First-principles data

At the HSE06 at r2SCAN's lattice level, C incorporated on the O sublattice adjacent to C incorporated on the O sublattice in alpha-quartz silica (No. 154) (charge -1, C1 symmetry, local vibrational mode: the 2nd highest of 2, shared by the defect's C and C, in a phonon gap) (remark: its lab check passed, but had no case like this) shows an ω_harm of 957 1/cm.